{"formula": "amorphous InGaZnO4", "case": "O atom (bonded to 3 In, 1 Ga and 1 Zn; 2.75 Å from the defect) at interstitial H (charge -1; as a hydroxyl; nearest metals Zn at 2.5 Å, Zn at 2.6 Å, In at 2.6 Å, In at 2.8 Å and Ga at 2.9 Å)", "xc": "DFT (r2SCAN)", "remark": "such values missed their lab check; a learned potential made the glass; metals trap two of the electrons, and in HSE06 such forms are almost never as stable as charge +1; includes a lasting rearrangement of the glass; the sign means little, as η is near 1", "oxygen-17 quadrupolar coupling C_Q [MHz]": -1.86, "electric-field-gradient (EFG) asymmetry η": 0.90}